Calculations on Al3W4N8 (P63/mmc) with r2SCAN meta-GGA yield a mass density of 10.73 g cm⁻³, an energy relative to competing phases of 95 meV/atom, a cohesive energy of 6.27 eV/atom and a total DOS at the Fermi energy of 0.16 per eV per atom.

With r2SCAN+rVV10, we obtain for Cs3Sc4Se8 (R-3m) a mass density of 4.50 g cm⁻³, an energy relative to competing phases of 45 meV/atom, a cohesive energy of 4.52 eV/atom and a total DOS at the Fermi energy of 0.22 per eV per atom.

With r2SCAN meta-GGA, we obtain for GeAs (R-3) a mass density of 3.95 g cm⁻³, an energy relative to competing phases of 25 meV/atom and a cohesive energy of 3.41 eV/atom. Measurements on GeAs (tetragonal high-pressure phase (distorted NaCl), quenched, I4mm) find a density of 6.1 g/cm³ (X-ray density).

With r2SCAN meta-GGA, we obtain for LiRh6In5 (Immm) a mass density of 10.39 g cm⁻³, an energy relative to competing phases of -6 meV/atom, a cohesive energy of 4.35 eV/atom and a total DOS at the Fermi energy of 0.25 per eV per atom.

With r2SCAN+rVV10, we obtain for Ba8Sb2Te2S3 (C2/m) a mass density of 4.61 g cm⁻³, an energy relative to competing phases of 187 meV/atom, a cohesive energy of 4.32 eV/atom and a total DOS at the Fermi energy of 0.40 per eV per atom.

With r2SCAN meta-GGA, we obtain for IrPd2Sb3 (Pnma) a mass density of 10.51 g cm⁻³, an energy relative to competing phases of 61 meV/atom, a cohesive energy of 4.21 eV/atom and a total DOS at the Fermi energy of 0.45 per eV per atom.

With r2SCAN meta-GGA, we obtain for AgSbO3 (C2/m) a mass density of 6.50 g cm⁻³, an energy relative to competing phases of 8 meV/atom and a cohesive energy of 3.90 eV/atom.

With r2SCAN+U, we obtain for Mg3Mo7O24 (P-1) a mass density of 3.28 g cm⁻³ and an energy relative to competing phases of 81 meV/atom.

Calculations on Ac4Al3CrO12 (Im-3m) with r2SCAN meta-GGA yield a mass density of 8.75 g cm⁻³, an energy relative to competing phases of 1 meV/atom and a cohesive energy of 6.62 eV/atom.

Calculations on UMo6S8 (R-3) with r2SCAN meta-GGA yield a mass density of 6.47 g cm⁻³, an energy relative to competing phases of -54 meV/atom, a cohesive energy of 5.21 eV/atom and a total DOS at the Fermi energy of 0.42 per eV per atom.

Calculations on MgScTe2 (R-3m) with r2SCAN meta-GGA yield a mass density of 5.18 g cm⁻³, an energy relative to competing phases of 125 meV/atom, a cohesive energy of 3.66 eV/atom and a total DOS at the Fermi energy of 0.69 per eV per atom.

With r2SCAN meta-GGA, we obtain for BaPd2Sn (P63/mmc) a mass density of 7.48 g cm⁻³, a cohesive energy of 4.11 eV/atom and a total DOS at the Fermi energy of 0.577 per eV per atom.